DFT results

We ran DFT-r2SCAN on NiIrTa2Si4 (Pm, No. 6) and found that its electronic DOS in a window of about ±0.4 eV centered on the Fermi energy is 0.316 states/eV per atom. When the neutral Pd vacancy in ZnPdNbTi (P4mm, No. 99) (32-atom cell) is calculated with DFT-HSE06, the electronic DOS in a window of about ±0.4 eV centered on the Fermi energy is 0.560 states/eV per atom. When the (010) surface of CdHg4SSe4 (Imm2) (8.6 Å film) is calculated with optB88-vdW (remark: doubtful: it includes the strain energy of another functional's geometry), the γ_surf is 0.36 J/m^2. When Mo5W2(101) (I4/mmm, No. 139) (9.3 Å film) is calculated with rVV10 (remark: doubtful), the electronic DOS in a window of about ±0.2 eV centered on the Fermi energy is 0.828 states/eV per atom. We ran PET-OMAD-S+D3(BJ) (machine-learned potential) on an ultrathin sheet of ReMoTaS6 (Cm, No. 8) (1 layer) and found that its cleaving energy is 0.88 J/m^2. When CoMn2(001) (I41/amd, No. 141) (15.6 Å film) is calculated with DFT-PBEsol (remark: not the ground state; doubtful), the mean nearest-neighbour distance is 2.429 Å, the distance between the top and bottom atomic planes of the slab is 14.34 Å and the shortest interatomic contact is 2.401 Å. When a neutral Cu-on-La antisite defect in Cu4LaAsP2 (P4/nmm, No. 129) (32-atom cell, from the pure elements) is calculated with DFT-PBEsol, the E_f is 4.70 eV. When a sheet of VPtSSe3 (Cm) (2 layers) is calculated with HSE06+D3(BJ), the largest single-site spin moment (m_max) is 1.308 μB.